DFT-HSE06 predicts that a (11-20)-oriented rhombohedral B<sub>5</sub>P<sub>2</sub>AsSb<sub>2</sub> surface (#160) (slab thickness = 3.4 Å) has an electron affinity (EA) of 3.9 eV.

DFT-PBEsol predicts that cubic Ce<sub>4</sub>S<sub>5</sub>O<sub>3</sub> (#215) has an enthalpy of formation of -2.1 eV atom⁻¹.

DFT-r2SCAN predicts that a neutral V-on-Al antisite in Zr2V3Al (R-3m) (24-atom cell) has a mean outward displacement of first-shell atoms from the defect site of -0.036 Å and a maximum displacement of a host atom from its unrelaxed position of 0.107 Å.

r2SCAN+SOC predicts that a sheet of HfTa2TiSe8 (Cm) (1 layer) has a work function φ of 5.0 eV.

B3PW91 gives a neutral missing titanium atom (VTi) in monoclinic K<sub>2</sub>TiS<sub>3</sub> (#15) (24-atom supercell) a calculated largest E<sub>g</sub> near the Fermi energy of 2.908 eV and a calculated energy separation between the highest filled and lowest empty states of 2.908 eV.

DFT-PBEsol predicts that a neutral missing yttrium atom (VY) in hexagonal MgYZn<sub>4</sub> (#191) (36-atom supercell, elemental reference states) has an energy of formation of 3.3 eV.

DFT-HSE06 gives a neutral Sn-on-Si antisite (next to 2 Ge, 1 Si and 1 Sn) in Sn5Ge3Si6 (P1) (28-atom cell) a calculated largest E<sub>g</sub> near the Fermi energy of 0.665 eV and a calculated energy separation between the highest filled and lowest empty states of 0.665 eV.

r2SCAN+SOC predicts that tetragonal Fr<sub>2</sub>RbNbTe<sub>4</sub> (#121) (remark: doubtful: it includes the strain energy of another functional's geometry) has an enthalpy of formation of -1.0 eV atom⁻¹.

DFT-r2SCAN gives triclinic Li<sub>3</sub>Hg<sub>2</sub>In<sub>3</sub>Se<sub>3</sub>S<sub>5</sub> (#1) an enthalpy of formation of -0.9 eV atom⁻¹.

PBEsol+SOC predicts that a molybdenum substitutional on cadmium (MoCd) in stannite Cu<sub>2</sub>CdSnTe<sub>4</sub> (substitution level 1/4) (remark: doubtful: the moment doesn't fit the electron count, so bands are partly filled on this k-mesh) has a total spin magnetic moment of the cell of 1.241 μ_B, a highest spin moment of any atom of 0.884 μ_B and a largest single-atom μ<sub>orb</sub> (magnitude) of 0.028 μ_B.

DD-PBE0 predicts that a neutral P interstitial in Na3Ba3PBi2 (P31m) (27-atom cell) has a total spin magnetic moment of the cell of 1 μ_B and a highest spin moment of any atom of 0.111 μ_B.

DFT-HSE06 gives neutral interstitial hydrogen (H<sub>i</sub>) in tetragonal BaPtAl<sub>6</sub> (#123) (32-atom supercell) a DOS within ~0.4 eV of E<sub>F</sub> of 0.236 states/eV per atom.